With B2GP-PLYP-D3(BJ)//ωB97X-D3(BJ), we obtain for the gas-phase dissociative electron attachment e⁻ + TMCTS → C4H15O4Si4 (SMILES C[Si]1O[SiH](C)O[SiH](C)O[SiH](C)O1) + H⁻ (parent molecule: 2,4,6,8-tetramethylcyclotetrasiloxane) (remark: not checked against measurements) a thermochemical reaction threshold ΔE(0 K) of 3.45 eV.
With B2GP-PLYP-D3(BJ)//ωB97X-D3(BJ), we obtain for the gas-phase dissociative electron attachment e⁻ + AlMeBr2 → AlBr2⁻ + CH3 (remark: not checked against measurements) a thermochemical reaction threshold ΔE(0 K) of 1.01 eV.